We ran r²SCAN+rVV10 on Ca-doped polar orthorhombic Hf<sub>0.25</sub>Zr<sub>0.75</sub>O<sub>2</sub> (Pca2₁) with Ca on 6.25% of cation sites and charge-compensating vacancies on 3.12% of O sites (zero external stress, random alloy modelled by one Zr<sub>23</sub>Hf<sub>7</sub>Ca<sub>2</sub>O<sub>62</sub> SQS) and found that its volume per cation is 34.05 Å³ and its ⟨δ<sub>polar</sub>⟩ of the anions from fluorite sites is 0.265 angstrom.

We ran RPBE//rev-vdW-DF2 on the reaction SiH3N(CH3)2* → SiH2N(CH3)2* + H* on Ru/Si-terminated CsCl-type RuSi(110) precovered with 14.4 Si per nm² (0.97 nm² cell) (remark: the surface itself rearranges) and found that its energy of the activated complex relative to the reactant in the gas phase is 1.02 eV.

We ran r²SCAN+rVV10 on the reaction Si-Si + CH3OH → Si-OCH3 + H-Si of one molecule with one Si-Si bond in amorphous hydrogenated silicon carbide (a-SiC:H) containing 42 at.% hydrogen (Si<sub>40</sub>C<sub>44</sub>H<sub>60</sub> model) (TS, typical 2.47 Å Si–Si bond with attacked Si (3 C, 1 Si) and leaving Si (3 C, 1 Si, angles to the bond 101°, 110°, 119°)) (remark: the glass is a bond-switching model) and found that its net Bader charge of the silicon atom under attack is 2.54 e, its atoms-in-molecules (AIM) net charge of the leaving silicon is 1.68 e, its AIM charge on the oxygen atom from the reactant molecule is -1.26 e and its Bader charge of the transferred hydrogen is 0.47 e.

We ran HSE06 on O on C's site next to a vacancy of C in 4H-SiC (P63mc) (on the hexagonal site of C and the quasi-cubic site of C, net spin 1 μB at charge +1 and 0 μB at charge 0) (remark: such values missed their lab check) and found that its spectral width of the emission at T = 0 K (e⁻ capture, initial q = +1) is 0.41 eV and its PL FWHM (0 K, hole capture, initial charge 0) is 0.38 eV.

When the recoil ejection of Hf from the surface of monoclinic HfO<sub>2</sub>(-111), initially bare, with O replaced by 2 Cl at 3.1 per nm² (kick along the outward normal to the Hf atom, which has 5 Hf-O and 1 Hf-Cl bonds to the surface and lies 2.63 Å below the highest atom, 1.31 nm² cell at 0 K, one trajectory after a recoil of 22.56 eV, the departing fragment being the kicked atoms with any ligands that hung on them, less any that have broken away) is calculated with r²SCAN molecular dynamics (remark: may be off, as the trajectory didn't conserve energy well), the F<sub>restore</sub> on the departing fragment, t = 10.41 fs is 5.87 eV/Å, the F<sub>restore</sub> on the departing fragment, t = 22.27 fs is 6.98 eV/Å, the F<sub>restore</sub> on the departing fragment, t = 35.43 fs is 6.63 eV/Å, the F<sub>restore</sub> on the departing fragment, t = 47.62 fs is 6.56 eV/Å, the F<sub>restore</sub> on the departing fragment, t = 64.22 fs is 7.01 eV/Å and the F<sub>restore</sub> on the departing fragment, t = 85.56 fs is 2.51 eV/Å.

We ran rev-vdW-DF2 on the transition state of carbon in-diffusion at the aluminum-terminated Al<sub>3</sub>Ta(110) surface (C at 1.4 at./nm², between its strongest binding sites on the surface and within 2.15 Å below it) and found that its maximum host-atom displacement is 0.37 angstrom and its E<sub>strain</sub>(host) is 1.25 eV.

We ran harmonic transition-state theory on r²SCAN+rVV10//rev-vdW-DF2 on the reaction Mo(NH3)(PF3)4* → Mo(PF3)4* + NH3* on Mo/N-terminated β-Mo2N(001) (remark: the same calculation in rev-vdW-DF2 missed its lab check on barriers; the program warned about an electronic state; further bonds break past the saddle) and found that its lg(k<sub>rev</sub>/s⁻¹) at 300 °C, site-normalised, unit coverages is -5.7.

We ran BEEF-vdW on rescaled rev-vdW-DF2 geometries on substitutional Nb on one Si site 2.7 Å below the Si-terminated IrSi(011) surface (axes chosen so that b < a < c) (remark: the same calculation in rev-vdW-DF2 missed its lab check on pure metals; a whole plane shifted sideways, so it may depend on the slab's size; reference state: a whole plane shifted sideways, so it may depend on the slab's size) and found that its E<sub>segr</sub> from a like site at 4.5 Å depth to this site (negative if exothermic) is -0.44 eV.

When the band of the bend of OH bonded to Si (mixed with the motion of the slab's own bonds; the 3rd highest in wavenumber of 3 such; one mode per cell) at the reacting site before the step O-H* + SiMe3(NEt2) → O-SiMe2(NEt2)* + CH4 on amorphous SiO<sub>2</sub> with a surface OH density of 4.1 nm⁻² (simulation cell of 1.5 nm²) is calculated with PBEsol (remark: not checked against measurements; one small patch, and a learned potential made the glass; less sure, as it couples to atoms that were held), the IR band intensity per simulation cell (electric field along the surface normal) is 14 km/mol.

We ran rev-vdW-DF2 on the band of the C-C stretch of CH3 bonded to C (mixed with the rock of CH3 bonded to C; the 2nd highest in wavenumber of 3 such; one mode per cell) at the reacting site before the step O-H* + O-SiH2(NHtBu)* → (O)2SiH2* + tBuNH2 (earlier: SiH2(NHtBu)2 binds at O-H and loses NHtBu as tBuNH2) on amorphous InGaZnO<sub>4</sub> with a surface OH density of 6.9 nm⁻² (simulation cell of 1.2 nm²) (remark: such values missed their lab check in r2SCAN+rVV10; one small patch, and a learned potential made the glass) and found that its harmonic vibrational wavenumber ν̃ is 894 cm^-1.

When Sb migration by the interstitial mechanism in HfSiO4 (I41/amd) (path: the lowest for long-range travel along one line, charge -1) is calculated with PBEsol (remark: a rival form or path lies close; not checked against measurements), the lowest principal value of the migration dipole tensor, P<sub>saddle</sub> − ⟨P<sub>ground</sub>⟩ with the ground state averaged over its orientations (positive when it dilates the lattice) is -7.5 eV, the middle principal value of the elastic dipole difference between the transition state and the orientational average of the ground state, positive for expansion is -0.3 eV and the largest eigenvalue of ΔP<sub>ij</sub> = P<sub>ij</sub>(saddle) − ⟨P<sub>ij</sub>(ground state)⟩ averaged over orientations (positive for lattice expansion) is 7.5 eV.

When the point defect Au<sub>i</sub> in anosovite-type tritantalum pentanitride (growth conditions chosen to minimise the dopant's formation energy, Au chemical potential 0 eV referenced to the element) is calculated with r²SCAN with HSE06 band edges (remark: a lower state may be missing; not checked against measurements), the defect formation energy at the valence band maximum (q = +3) is -0.55 eV, the defect formation energy at the valence band maximum (q = +2) is 0.29 eV, the defect formation energy at the valence band maximum (q = +1) is 0.81 eV and the defect formation energy at mid-gap is 1.95 eV.

We ran BEEF-vdW on rev-vdW-DF2 geometries on an ordered monolayer of the phosphonic acid C8H19O3P (R-PO(OH)2 → RPO3H* + ½ H2, R = octyl) on bare (0001) surface of θ-TaN ending in an Ta layer (remark: not checked against measurements; the uncoated surface has a lower, rebuilt form; a small difference, which magnifies errors; at one density or more, a head's P has sunk onto the metal, so it's no plain phosphonate; at one density or more, a packing that reacted further is lower, so the layer may not last; at one density or more, a proton has passed between the heads, so the equation gives their average form) and found that its reaction energy ΔE<sub>r</sub> per molecule inserted into the monolayer (from 3.36 to 3.84 molecules/nm², negative if downhill) is -4.7 eV and its reaction energy ΔE<sub>r</sub> per molecule inserted into the monolayer (from 3.84 to 4.48 molecules/nm², negative if downhill) is -2.2 eV.

We ran LAK on r²SCAN geometries on a Ga atom (bonded to 4 O; 2.85 Å from the defect) at interstitial H (charge -1; as H on metal; nearest metals Ga at 1.5 Å, Ga at 2.5 Å, Ga at 2.8 Å, Ga at 3.2 Å and Ga at 3.4 Å) in Ga<sub>2</sub>O<sub>3</sub> in the amorphous state (remark: such values missed their lab check; a learned potential made the glass; usually not the lowest form at this charge) and found that its C_Q(⁷¹Ga) is 32.8 MHz.

We ran PBEsol + defect scattering theory on a N<sub>i</sub>-V<sub>Al</sub> pair in Cu<sub>2</sub>Al<sub>3</sub> (P-3m1) (empty 1a site of the Al sublattice) (remark: not checked against measurements; only metastable, as the same atoms are lower as a pair) and found that its Δρ<sub>0</sub>,avg/c in the dilute limit is 31.7 μΩ cm per at.%.

We ran PBEsol ΔSCF on r²SCAN+rVV10 geometries on a C atom (bonded to 3 H and Al; one of 2 alike) of intact adsorbed AlMe2(OiPr) on bare GaAs(110) (coverage 0.74 per nm²) (remark: its lab check passed, but had no case like this) and found that its C 1s binding energy (referenced to the vacuum level of the adsorbate-free surface, calibrated to one measured line) is 288.29 eV.

We ran rev-vdW-DF2 on adsorbed CH<sub>3</sub>CH<sub>2</sub>I on Ru(0001) bearing 1.3 preadsorbed 2,3-dimethylbutadiene (dmbd) molecules per nm² (1.59 nm² cell, dmbd: 2,3-dimethylbutadiene) and found that its adsorbate net charge from Bader charge analysis is 0.06 e, its ΔΦ (after minus before adsorption) is -0.38 eV and its highest harmonic vibrational frequency of the adsorbate is 3031 cm^-1.

When an O atom (bonded to 4 In; 2.97 Å from the defect) at an O vacancy holding two H (charge +2; as one H on metal and a hydroxyl; the missing O was bonded to 2 In and 1 Ga; nearest metals Ga at 1.9 Å, In at 2.2 Å, In at 2.2 Å, In at 3.4 Å and In at 3.7 Å) in amorphous In-Ga oxide (In:Ga = 2:1) is calculated with LAK on r²SCAN geometries (remark: such values missed their lab check; a learned potential made the glass), the C_Q(¹⁷O) is -1.68 MHz.

We ran PBEsol on Sr-doped wurtzite Zn<sub>0.67</sub>Mg<sub>0.33</sub>O with Sr on 16.7% of cation sites (zero external stress, random alloy modelled by one Zn<sub>24</sub>Mg<sub>16</sub>Sr<sub>8</sub>O<sub>48</sub> SQS) (remark: not checked against measurements) and found that its unit-cell parameter a is 3.370 angstrom and its cell length c is 5.255 angstrom.

We ran LAK on r²SCAN geometries on cubic SiC (3C, F-43m) with 3.12% of the silicon atoms replaced by titanium (1.5×10²¹ cm⁻³) (periodic dopants in charge state q = 0, undoped lattice parameters from r2SCAN, w/o SOC) (remark: not checked against measurements) and found that its conduction-band velocity normalised to the undoped value, after correction for supercell folding, at the energy to which one electron per dopant would fill the band is 0.87, its Bloch character of the unfolded conduction band at the filling level for one electron per dopant atom is 83 %, its Ti-projected weight of the conduction band at the E<sub>F</sub> expected for one electron per dopant is 20 % and its projection of the pristine host conduction band onto the atom the dopant replaces, at the Fermi energy assuming one electron per dopant is 2.3 %.

When the post-reaction complex of the gas-phase ligand exchange Cu(acac)2 + BCl<sub>3</sub> → Cu(acac)Cl + BCl<sub>2</sub>OC(CH<sub>3</sub>)(CHC(CH<sub>3</sub>)(O)) (doublet; acac: acetylacetonate) is calculated with ωB97M-V//ωB97X-D3(BJ) (remark: not checked against measurements), the enthalpy at 298 K with respect to the infinitely separated reactants is -137.6 kJ/mol.

We ran HSE06 on a regular Si-Si bond with added 2 F near the interface of SiO2 on relaxed Si0.25Ge0.75(001) (in the Si<sub>0.25</sub>Ge<sub>0.75</sub>, 0.7 Å away from interface 2) (remark: one site in one model; not checked against measurements) and found that its E<sub>B</sub> (positive = exothermic binding) from 2 atomic F, same charge 0 on both sides of the reaction is 9.16 eV, its binding energy relative to 2 free F atoms (positive if bound), Fermi level at the VBM of Si<sub>0.25</sub>Ge<sub>0.75</sub> is 9.16 eV, its binding energy relative to 2 free F atoms (positive if bound), Fermi level at mid-gap of Si<sub>0.25</sub>Ge<sub>0.75</sub> is 9.16 eV and its energy released on binding 2 free F atoms, E<sub>F</sub> = E<sub>CBM</sub> of Si<sub>0.25</sub>Ge<sub>0.75</sub> is 9.16 eV.

We ran rev-vdW-DF2//r²SCAN+rVV10 on the etch step *InCl + Cl2(g) → *InCl-Cl + Cl (on 1 P), where Cl is shared with In (Cl2 splitting its Cl-Cl bond; once the site has reacted with 1 Cl2) on clean InP(110) slab (cell area 1.47 nm²) (remark: not checked against measurements; a barrierless path may exist; a higher saddle may lie on the way; a lower path may exist; the saddle covers only a later part of the step; the saddle covers only part of the step) and found that its E<sub>a</sub>,rev is 0.06 eV.

We ran rev-vdW-DF2 on an ordered monolayer of the alkyne C8H6 (R-C≡CH → RCC* + ½ H2, R = phenyl) on pristine Ag(111) (areal density 3.97 nm⁻², 2-molecule supercell) (remark: this kind of calculation missed its lab check; such changes were mostly too negative) and found that its change in work function after coating (Δφ) is -1.20 eV.

We ran r²SCAN+rVV10 on the reaction Si-C + HBr → Si-Br + H-C of one molecule with one Si-C bond in amorphous SiOCN with 11% H (modelled as Si40O40N18C10H14) (at one 1.98 Å bond picked for a low transition state and for a low product, with the attacked Si bonded to 2 O, 1 N and 1 C, and the leaving C to 2 H and 2 Si at angles of 97°, 109° and 140° to the bond) (remark: the glass is a bond-switching model) and found that its zero-point energy correction to the pre-reaction complex energy (relative to the free gas and the empty glass) is 0.04 eV, its ZPE of the transition state minus that of the free gas and the empty glass is -0.01 eV and its zero-point contribution to the energy of reaction (referenced to the isolated molecule and pristine glass) is 0.17 eV.

When Al on Zr's site next to Sc on Zr's site in monoclinic ZrO2 (P21/c) (charge -1, spin 1/2, about C1 symmetry, nucleus: Zr with 7 O at 2.05 to 2.31 Å, 2.31 Å from the atom with the most spin) is calculated with HSE06 (remark: this charge is never the stable one; the isotropic part is numerically unsure by about 3 MHz; the isotropic part lacks core polarization), the zirconium-91 principal hyperfine coupling (smallest in magnitude) is 9.18 MHz, the intermediate-magnitude principal value of the ⁹¹Zr hyperfine tensor is 9.61 MHz and the zirconium-91 principal hyperfine coupling (largest in magnitude) is 11.2 MHz.

We ran PBEsol ΔSCF on r²SCAN+rVV10 geometries on a C atom (bonded to H, C and 2 Co, and to Al of the surface) of intact adsorbed dicobalt hexacarbonyl tert-butylacetylene on pristine RuAl (110) facet (surface coverage 1.00 nm⁻²) (remark: not checked against measurements; partly dissociated, with a bond stretched by over 18%; at best metastable, as a reacted form is lower) and found that its core-level C 1s binding-energy shift (relative to C bonded to H, C and 2 Co in gaseous CCTBA, after adding the adsorbate-free surface's work function) is -1.42 eV.

When gaseous B(iPr)3 (name: triisopropylborane) is calculated with binary-encounter-Bethe (BEB) theory on Hartree-Fock orbitals with an ωB97M-V threshold (remark: not checked against measurements), the Maxwell-averaged electron ionisation rate coefficient ⟨σv⟩ at T<sub>e</sub> = 2 eV is 4.9e-16 m³/s, the Maxwell-averaged electron ionisation rate coefficient ⟨σv⟩ at T<sub>e</sub> = 3 eV is 4.3e-15 m³/s, the Maxwell-averaged electron ionisation rate coefficient ⟨σv⟩ at T<sub>e</sub> = 5 eV is 3e-14 m³/s and the Maxwell-averaged electron ionisation rate coefficient ⟨σv⟩ at T<sub>e</sub> = 10 eV is 1.7e-13 m³/s.

When a Sc<sub>Al</sub>-H<sub>i</sub> pair in AlN (aluminium nitride) (charge 0, spin 1/2, about Cs symmetry, nucleus: N with 3 Al at 1.86 to 1.87 Å and 1 Sc at 2.05 Å, 2.44 Å from the atom with the most spin, mean of 2 alike) is calculated with HSE06 (remark: this charge is never the stable one), the ¹⁴N HFC principal value A<sub>ii</sub> (lowest in magnitude) is 1.67 MHz, the intermediate-magnitude principal value of the ¹⁴N hyperfine tensor is 1.69 MHz, the principal ¹⁴N hyperfine coupling constant of largest magnitude is 8.53 MHz and the core spin-polarisation contribution to the ¹⁴N Fermi contact term is -1.99 MHz.

We ran HSE06 on r²SCAN geometries on a Ga atom (bonded to 4 O; 3.82 Å from the defect) at an O vacancy with one H 4.0 Å away (charge +1; as H on metal; the missing O was bonded to 3 Ga; the metals nearest to the vacant site are Ga at 1.7 Å, Ga at 2.1 Å, Ga at 2.4 Å, Ga at 3.0 Å and Ga at 3.4 Å) in amorphous Ga-Zn-O with Ga:Zn = 5:1 (remark: such values missed their lab check; a learned potential made the glass; includes a lasting rearrangement of the glass) and found that its C_Q(⁷¹Ga) is -17.5 MHz.

When an In atom (neighbours O at 2.04, 2.07, 2.10 and 2.41 Å; nearest metal Zn at 2.93 Å; 1.41 Å from the defect) at an O vacancy (charge +1; the missing O was bonded to 1 In and 2 Ga; nearest metals In at 1.4 Å, Ga at 2.0 Å, Ga at 2.4 Å, In at 3.3 Å and Zn at 3.5 Å) in amorphous In-Ga-Zn oxide (In:Ga:Zn = 2:3:1) is calculated with r2SCAN (remark: not checked against measurements; a learned potential made the glass; this method's Ga and In couplings were 30 to 70% too small in two measured radicals; the isotropic part lacks core polarization; this form is never the stable one in HSE06), the ¹¹⁵In isotropic hyperfine coupling constant is 1237 MHz, the A<sub>min</sub>(¹¹⁵In) (hyperfine principal value of smallest magnitude) is 1177 MHz, the principal hyperfine parameter A<sub>ii</sub> of ¹¹⁵In (second largest in magnitude) is 1180 MHz and the strongest principal hyperfine coupling to the indium-115 nucleus is 1353 MHz.

When a Cl atom (bonded to W; Cl-W 2.36 Å) of intact adsorbed WCl5 on clean Si-Co-Si trilayer-terminated CoSi<sub>2</sub>(111) (surface coverage 0.91 nm⁻²) is calculated with r²SCAN ΔSCF on r²SCAN+rVV10 geometries (remark: not checked against measurements; may be in another magnetic state; at best metastable, as a reacted form is lower), the Cl 2p3/2 BE shift, initial-state part (adsorbate-free surface WF added, reference: Cl bonded to H in gas-phase HCl) is -0.69 eV.